removal of one hydrogen atom from an isolated SiH2(NH2) molecule to leave SiH(NH2) / ωB97M-V//ωB97X-D3(BJ) (remark: not checked against measurements) / BDE(0 K) 2.05 eV
removal of one bromine atom from an isolated VOBr3 molecule to leave VOBr2 / r2SCAN-D4//ωB97X-D3(BJ) (remark: not checked against measurements) / BDE(0 K) 3.08 eV
gas-phase dissociation InMe2(NH3) → InMe(NH3) + CH3 / PBE0-D3(BJ)//ωB97X-D3(BJ) (remark: not checked against measurements) / BDE(0 K) 1.27 eV
the gas-phase dissociation Hf(CH2SiMe3)Cl3 → Hf(CH2SiMe3)Cl2 + Cl / ωB97M-V//ωB97X-D3(BJ) (remark: not checked against measurements) / BDE(0 K) 5.41 eV
gas-phase dissociation V(OMe)4 → V(OMe)3 + OCH3 / ωB97M-V//ωB97X-D3(BJ) (remark: not checked against measurements) / BDE(0 K) 3.36 eV
gas-phase dissociation tBuF → CH3CFCH3 + CH3, parent molecule: tert-butyl fluoride / CCSD(T)//ωB97X-D3(BJ) (remark: not checked against measurements) / BDE(0 K) 3.85 eV
removal of one chlorine atom from an isolated PtCl4 molecule to leave PtCl3 / ωB97M-V//ωB97X-D3(BJ) (remark: not checked against measurements) / BDE(0 K) 1.61 eV
the gas-phase dissociation FeH2(CO)4 → FeH2(CO)3 + CO / B2GP-PLYP-D3(BJ)//ωB97X-D3(BJ) (remark: not checked against measurements) / BDE(0 K) 2.50 eV
gas-phase dissociation CrO2H(OiPr) → CrO2(OiPr) + H / r2SCAN-D4//ωB97X-D3(BJ) (remark: not checked against measurements; the double hybrid and the other functionals disagree) / BDE(0 K) 2.46 eV
removal of one chlorine atom from an isolated MoCl4(NH2) molecule to leave MoCl3(NH2) / PBE0-D3(BJ)//ωB97X-D3(BJ) (remark: not checked against measurements) / BDE(0 K) 2.50 eV
removal of one chlorine atom from an isolated SnCl3(NCO) molecule to leave SnCl2(NCO) / PBE0-D3(BJ)//ωB97X-D3(BJ) (remark: not checked against measurements) / BDE(0 K) 3.51 eV
Ni(CO)3(PF3)(g) dissociating to Ni(CO)2(PF3)(g) and CO(g) / ωB97M-V//ωB97X-D3(BJ) (remark: not checked against measurements) / BDE(0 K) 1.11 eV